Calculated properties

Q: What does the study of adsorption in HSE06 (starting from r2SCAN+rVV10's structures) give for the monoclinic SnZrSe4 (001) surface (P2/m) (slab: large)?
A: The energy of hydrogen adsorption with the Heyd–Scuseria–Ernzerhof (HSE06) functional is 0.22 eV.

Q: What does the study of adsorption in HSE06 (starting from r2SCAN's structures) give for the (210) surface of ZrPtSi (Pnma)?
A: The energy of hydrogen adsorption with the Heyd–Scuseria–Ernzerhof (HSE06) functional is -0.504 eV.

Q: What does the study of adsorption in HSE06 (starting from r2SCAN's structures) give for the sulvanite-type NbCu3Te4 (100) surface?
A: The energy of hydrogen adsorption with the Heyd–Scuseria–Ernzerhof (HSE06) functional is 0.92 eV.

Q: What does the study of adsorption in HSE06 (starting from r2SCAN's structures) give for the (110) surface of ZnBeO2 (I-42d)?
A: The energy of hydrogen adsorption with the Heyd–Scuseria–Ernzerhof (HSE06) functional is 0.82 eV.

Task: estimate the the study of adsorption in HSE06 (starting from r2SCAN's structures) result for the rhombohedral ordered Hf0.5Ti0.5C (10-14) surface (R-3m).
Answer: energy of hydrogen adsorption with the Heyd–Scuseria–Ernzerhof (HSE06) functional -0.74 eV, energy of sulfur adsorption with the Heyd–Scuseria–Ernzerhof (HSE06) functional -1.31 eV and ΔΔE_ads(H − S) from HSE06 hybrid DFT 0.57 eV

Task: estimate the the study of adsorption in HSE06 (starting from r2SCAN+rVV10's structures) result for the (100) surface of sulvanite-type Cu3TaSe4 (P-43m).
Answer: energy of hydrogen adsorption with the Heyd–Scuseria–Ernzerhof (HSE06) functional 0.91 eV

Task: estimate the the study of adsorption in HSE06 (starting from r2SCAN's structures) result for the cubic BiCdNi (110) surface (F-43m).
Answer: energy of hydrogen adsorption with the Heyd–Scuseria–Ernzerhof (HSE06) functional -0.228 eV

Q: What does the study of adsorption in HSE06 (starting from r2SCAN's structures) give for the AlZr2N MAX phase (10-10) surface?
A: The energy of hydrogen adsorption with the Heyd–Scuseria–Ernzerhof (HSE06) functional is -0.961 eV.

Q: What does the study of adsorption in HSE06 (starting from r2SCAN's structures) give for the (11-20) surface of Cd2Al2O5 (R3m) (remark: at this coverage)?
A: The energy of hydrogen adsorption with the Heyd–Scuseria–Ernzerhof (HSE06) functional is -0.86 eV.

Q: What does the study of adsorption in HSE06 (starting from r2SCAN's structures) give for the (001) surface of ZrTaN (P4/nmm)?
A: The energy of hydrogen adsorption with the Heyd–Scuseria–Ernzerhof (HSE06) functional is 0.15 eV.

Q: What does the study of adsorption in HSE06 (starting from r2SCAN+rVV10's structures) give for the monoclinic NbTlOBr4 (100) surface (C2)?
A: The energy of hydrogen adsorption with the Heyd–Scuseria–Ernzerhof (HSE06) functional is 0.35 eV.

Q: What does the study of adsorption in HSE06 (starting from r2SCAN's structures) give for the NiAs-type BiRh (10-11) surface (P6_3/mmc)?
A: The energy of hydrogen adsorption with the Heyd–Scuseria–Ernzerhof (HSE06) functional is -0.21 eV, the HSE06 adsorption energy of CO is -1.542 eV and the HSE06-calculated ΔE_H* − ΔE_CO* is 1.33 eV.

Q: What does the study of adsorption in HSE06 (starting from r2SCAN's structures) give for the tetragonal Ir2Ti2Y (001) surface (I4/mmm) (remark: on one of two sides that nearly tie)?
A: The energy of hydrogen adsorption with the Heyd–Scuseria–Ernzerhof (HSE06) functional is -0.661 eV.

Q: What does the study of adsorption in HSE06 (starting from r2SCAN's structures) give for the triclinic Ag2C3S3 (111) surface (P-1) (remark: at this coverage)?
A: The energy of hydrogen adsorption with the Heyd–Scuseria–Ernzerhof (HSE06) functional is -0.184 eV and the HSE06-calculated ΔE_H* − ΔE_CO* is 0.25 eV.

Q: What does the study of adsorption in HSE06 (starting from r2SCAN's structures) give for the rhombohedral Hf5Sc3N8 (01-12) surface (R-3m) (remark: on one of two sides that nearly tie)?
A: The energy of hydrogen adsorption with the Heyd–Scuseria–Ernzerhof (HSE06) functional is -0.596 eV.

Q: What does the study of adsorption in HSE06 (starting from r2SCAN+rVV10's structures) give for the triclinic SnCsSe3 (010) surface (P-1) (slab: large)?
A: The energy of hydrogen adsorption with the Heyd–Scuseria–Ernzerhof (HSE06) functional is 0.54 eV.

Q: What does the study of adsorption in HSE06 (starting from r2SCAN's structures) give for the rhombohedral Zr3N (11-23) surface (R-3c)?
A: The energy of hydrogen adsorption with the Heyd–Scuseria–Ernzerhof (HSE06) functional is -1.60 eV, the energy of chlorine adsorption with the Heyd–Scuseria–Ernzerhof (HSE06) functional is -3.40 eV and the ΔΔE_ads(H − Cl) from HSE06 hybrid DFT is 1.80 eV.

Task: estimate the the study of adsorption in HSE06 (starting from r2SCAN's structures) result for the tetragonal CuHf2Sb3 (001) surface (P-4m2).
Answer: energy of hydrogen adsorption with the Heyd–Scuseria–Ernzerhof (HSE06) functional -0.19 eV, energy of nitrogen adsorption with the Heyd–Scuseria–Ernzerhof (HSE06) functional -0.09 eV and ΔΔE_ads(H − N) from HSE06 hybrid DFT -0.10 eV

Task: estimate the the study of adsorption in HSE06 (starting from r2SCAN's structures) result for the (100) surface of ZrRh3B (Pm-3m).
Answer: energy of hydrogen adsorption with the Heyd–Scuseria–Ernzerhof (HSE06) functional -0.604 eV

Q: What does the study of adsorption in HSE06 (starting from r2SCAN's structures) give for the tetragonal CuYSb2 (102) surface (P4/nmm)?
A: The energy of hydrogen adsorption with the Heyd–Scuseria–Ernzerhof (HSE06) functional is -0.24 eV.

Task: estimate the the study of adsorption in HSE06 (starting from r2SCAN's structures) result for the hexagonal MgBa3Sb2O9 (11-20) surface (P6_3/mmc) (remark: at this coverage).
Answer: energy of hydrogen adsorption with the Heyd–Scuseria–Ernzerhof (HSE06) functional 0.35 eV

Q: What does the study of adsorption in HSE06 (starting from r2SCAN's structures) give for the monoclinic La2SiO5 (10-1) surface?
A: The energy of hydrogen adsorption with the Heyd–Scuseria–Ernzerhof (HSE06) functional is 1.37 eV.

Q: What does the study of adsorption in HSE06 (starting from r2SCAN's structures) give for the (111) surface of TaW3B4 (Pmm2) (remark: on one of two sides that nearly tie)?
A: The energy of hydrogen adsorption with the Heyd–Scuseria–Ernzerhof (HSE06) functional is -0.237 eV.

Q: What does the study of adsorption in HSE06 (starting from r2SCAN's structures) give for the orthorhombic TiGeSi (113) surface (Fdd2) (remark: on one of two sides that nearly tie)?
A: The energy of hydrogen adsorption with the Heyd–Scuseria–Ernzerhof (HSE06) functional is -0.223 eV.